Calculated properties

When an O atom (neighbours Zn at 1.89 Å (which has 3 O), Zn at 1.99 Å (3 O), Zn at 1.99 Å (4 O), Zn at 2.05 Å (4 O); 2.97 Å from the defect) at an O vacancy (charge +1; the missing O was bonded to 5 Zn; nearest metals Zn at 2.2 Å, Zn at 2.2 Å, Zn at 2.3 Å, Zn at 2.4 Å and Zn at 2.7 Å) in Ga-Zn-O in the amorphous phase (Ga:Zn at. ratio 1:5) is calculated with LAK on r2SCAN geometries (remark: a learned potential made the glass; it may ionize in a larger cell; this form is never the stable one in HSE06), the l = 0 component of the spin population in the atom's PAW augmentation sphere is 0.008 electrons and the p-orbital spin population in the atom's PAW sphere is 0.048 electrons.
We ran ωB97M-V//r2SCAN+rVV10 on NH3 on fluorinated bixbyite Y2O3(111) (9.3 F/nm²) (molecular adsorption, coverage 0.52 nm⁻²) (remark: not checked against measurements; one of several forms of this termination) and found that its adsorption energy (negative if bound) is -0.99 eV.
When the elementary step SiH3SiH* + * → SiH3* + SiH* on Si-terminated TaSi2(10-12) is calculated with optB88-vdW//rev-vdW-DF2 (remark: not checked against measurements), the ΔEr (each adsorbed species calculated separately) is -0.41 eV.
We ran transition-state theory on optB88-vdW//r2SCAN+rVV10 on tetrakis(ethylmethylamido)hafnium adsorbed on bare Mo(110) (1.12 nm² cell, gas at 10 Pa) (remark: not checked against measurements; crowded by its periodic images) and found that its base-10 logarithm of the equilibrium fractional coverage of the intact adsorbate at 250 °C, without reactions is 0.0.
We ran PBE0-D3(BJ)//ωB97X-D3(BJ) on the gas-phase dissociative ionization e⁻ + CoCl2(py) → CoCl2 + pyridine⁺ + 2 e⁻ (py: pyridine) (remark: not checked against measurements) and found that its thermodynamic energy threshold E_thr at 0 K is 10.28 eV.
When an osmium-on-zirconium substitution in m-zirconium dioxide (μ_tot(q = 0) = 2 μB, μ_tot(q = -1) = 1 μB) is calculated with HISS, the mass-weighted structural difference ΔQ = (Σ mi ΔR_i²)^½ between charge states 0 and -1 is 1.47 amu^½ Å and the largest atomic displacement between the 0 and -1 charge states is 0.15 Å.
We ran r2SCAN-D4//ωB97X-D3(BJ) on the splitting of a free MoO2(OH) molecule into neutral MoO(OH) and O fragments (remark: not checked against measurements) and found that its D_0 is 6.53 eV.
We ran rev-vdW-DF2 on adsorbed CH3NC(CH3)NC on Ru(10-15) and found that its minimum bond length from adsorbed-species carbon to surface ruthenium is 2.07 Å, its minimum bond length from adsorbed-species nitrogen to surface ruthenium is 2.08 Å, its longest intra-adsorbate C-N bond length is 1.46 Å and its C-C bond length of the adsorbed species is 1.49 Å.
We ran HSE06 on r2SCAN+rVV10 geometries on an M-phase (P21/c) Hf0.5Zr0.5O2 (010) film with 6 layers of metal ions and vacuum on both sides (Hf/Zr alternating plane by plane, coverage of 1 added O (as peroxide) per 27 Å² on each face) (remark: not checked against measurements; the k-mesh can miss a band edge) and found that its electron affinity (EA) based on the bulk conduction band edge, averaged over the top and bottom surfaces is 3.54 eV.
When a gallium-on-germanium substitution in rutile germania (charge state -1) is calculated with HSE06, the separation between the gallium atom and each of its 4 nearest oxygen atoms is 1.94 Å, the stretching force constant between gallium and each of its 4 nearest oxygen atoms is 6.0 eV/Å², the gallium–oxygen separation for the 5th to 6th closest neighbouring oxygen atoms is 1.96 Å and the radial spring constant between gallium and the 5th to 6th closest oxygen atoms is 4.3 eV/Å².
Measurements on Ti5O9 (P-1) find a formation enthalpy of -4319.5 kJ/mol (298 K). We ran optB88-vdW//rev-vdW-DF2 on Magnéli phase Ti5O9 (remark: not checked against measurements; open d shells are described poorly without a U; a lower electronic state may exist) and found that its formation energy from the elements is -3.27 eV atom⁻¹.
We ran transition-state theory on ωB97M-V//r2SCAN+rVV10 on the reaction [C5H7O2]* + Hf(MeCp)2Me(OMe) → Me* + [C5H7O2]Hf(MeCp)2(OMe)* (Hf(MeCp)2Me(OMe) = methoxo(methyl)bis(methylcyclopentadienyl)hafnium) at a full inhibitor layer of acetylacetone (enol) (bound by Hacac + OH* → C5H7O2* + H2O; 3.3 per nm²) on amorphous HfO2 with 6.7 OH/nm² (1.19 nm² supercell, gas pressure 10 Pa) (remark: not checked against measurements; a product has no bond to the surface, and might desorb; an unconfirmed saddle; one patch of a glass that a learned potential made; the product can fall back, so it assumes a further step that takes 1 s; with estimated vibrations) and found that its log10 of the net turnover frequency in s⁻¹ at 150 °C, neglecting competing reactions is -19.4, its log10 of the net turnover frequency in s⁻¹ at 250 °C, neglecting competing reactions is -16.7 and its log10 of the net turnover frequency in s⁻¹ at 350 °C, neglecting competing reactions is -16.5.